Simulation summary

| Compound | Symmetry | Case | Functional | Remark | Result | experiment |
|---|---|---|---|---|---|---|
| V2Al | I4/mmm | (1 0 3) surface | DFT (r2SCAN) | - | electron work function 4.43 eV | - |
| Cs2BeCl4 | P21/m | - | hybrid DFT (HSE06) | - | calculated VBM–CBM gap 6.58 eV | - |
| Na2VP2 | P-4m2 | - | DFT (r2SCAN) | - | maximum local moment m_max 1.30 μB; magnetisation μ0M 0.11 T; absolute value of the spin polarization at EF 100 %; min(E_non-FM) − EFM 6 meV per magnetic atom | - |
| TlAsS2 | P21 | - | r²SCAN+rVV10 | - | total magnetic moment per atom 0.00 μ_B/atom | - |
| PrFeB4 | Cmmm | - | DFT (PBE) | 4f moments left out | maximum local moment m_max 0.53 μB; magnetisation μ0M 0.00 T; absolute value of the spin polarization at EF 0.0 %; min(E_non-FM) − EFM -3 meV per magnetic atom | - |
| ordered AuI1.5Br0.5 | P-1 | - | optB86b-vdW | - | average volume per atom 32.8 Å³/atom | - |
| Ta3Mn8Al5 | I4/mmm | double counting: fixed, kelvin: 600 | PBEsol+DMFT at 600 K with a fixed double counting, paramagnetic | - | DMFT spectral gap in the paramagnetic state 0.0 eV; DMFT mass renormalization 3.3; DMFT Sommerfeld coefficient Cel/T per formula unit 253.3 mJ/(mol K²); largest long-lived local moment of the paramagnet along a single axis from dynamical mean-field theory 1.7 μB; maximum instantaneous local moment along a single axis (DMFT) 2.51 μB | - |
| LuPtSn | P-62m | - | DFT (r2SCAN) | - | calculated density 13.01 g/cm^3; E_hull (compound itself excluded from the hull) -137 meV/atom; cohesive energy Ec 5.55 eV/atom; total density of states (TDOS) at EF 0.29 per eV per atom | - |
| CsSbP2S6 | P21 | - | r²SCAN+rVV10 | - | E_form -0.60 eV/atom | - |
| Cu2CdSiS4 | Pmn21 | - | DFT (PBE) | - | E_form -0.52 eV/atom | - |
| NaFeO3 | Fd-3m | - | DFT (PBE) | - | maximum local moment m_max 2.09 μB; magnetisation μ0M 0.61 T; absolute value of the spin polarization at EF 100 %; min(E_non-FM) − EFM 11 meV per magnetic atom | - |
| Yb2O2Se | P-3m1 | - | DFT (r2SCAN) | - | calculated density 9.13 g/cm^3; E_hull (compound itself excluded from the hull) -24 meV/atom; cohesive energy Ec 5.44 eV/atom; total density of states (TDOS) at EF 0.94 per eV per atom | - |
| AgMoO2F4 | C2/m | - | r²SCAN+U | - | average volume per atom 15.2 Å³/atom | - |
| CeCoCu | Cmcm | - | DFT (r2SCAN) | - | total magnetic moment per atom 0.03 μ_B/atom | - |
| SnSe | P63mc | - | r²SCAN+rVV10 | - | calculated density 5.61 g/cm^3; E_hull (compound itself excluded from the hull) 78 meV/atom; cohesive energy Ec 3.48 eV/atom; total density of states (TDOS) at EF 0.08 per eV per atom | SnSe (Pnma): cohesive energy 619 kJ/mol (heats of formation); SnSe (orthorhombic distorted rock salt, Pnma): density 6.18 g/cm³ (300 K) |
| TaNbW2Co3 | P6/mmm | - | DFT (r2SCAN) | - | average volume per atom 13.8 Å³/atom | - |
| MnPt2 | Pnma | - | DFT (r2SCAN) | - | total magnetic moment per atom 0.00 μ_B/atom | - |
| TaSeS | P63mc | - | rev-vdW-DF2 | - | average volume per atom 20.9 Å³/atom | - |
| K9Mg8Sb7O30 | Cm | - | r²SCAN+rVV10 | - | calculated density 4.03 g/cm^3; E_hull (compound itself excluded from the hull) 22 meV/atom; cohesive energy Ec 4.53 eV/atom | - |
| CsBaCl3 | I4/mcm | - | r²SCAN+rVV10 | - | calculated direct gap Eg^dir 5.50 eV | - |
| Ti3PO2 | P-3m1 | - | PBEsol+DMFT at 600 K, paramagnetic | - | DMFT mass renormalization 1.4; DMFT Sommerfeld coefficient Cel/T per formula unit 15.5 mJ/(mol K²); maximum instantaneous local moment along a single axis (DMFT) 1.63 μB; largest long-lived local moment of the paramagnet along a single axis from dynamical mean-field theory 0.5 μB; DMFT spectral gap in the paramagnetic state 0.0 eV | - |
| ordered Cd0.5Zn0.5Cl2 | P2/c | - | r²SCAN+rVV10 | - | E_form -1.41 eV/atom | - |
| Na2ZnH4 | I-4 | - | DFT (r2SCAN) | - | shear modulus 5.1 GPa; Young's modulus 14 GPa | - |
| OsInGa2 | P21/c | - | DFT (r2SCAN) | - | total magnetic moment per atom 0.00 μ_B/atom | - |